DFT results

Q: What does PET-OMAD-S (machine-learned potential) give for the (010) surface of monoclinic ScOF (space group P21/c) (7.7 Å film)?
A: The surface energy σ is 2.0 J/m2.

Q: What does optB88-vdW give for the (1 1 0) surface plane of TiPtCuAl (space group F4̄3m, #216) (t_film = 10.8 Å) (remark: doubtful: it includes the strain energy of another functional's geometry)?
A: The surface energy σ is 1.8 J/m2.